Calculated properties

Crystal & Space group & Functional & Density of electronic states at ε$_{F}$ [per eV per atom] \\
\hline
Nb4AlSnC2 & P-6m2 & r²SCAN & 0.45 \\
Mg4PtAu & P4/mmm & r²SCAN & 0.35 \\
Cs$_{2}$PbF$_{5}$ & #71 & r²SCAN & 0.14 \\
NiAs-type BeTe & #194 & r²SCAN & 0.11 \\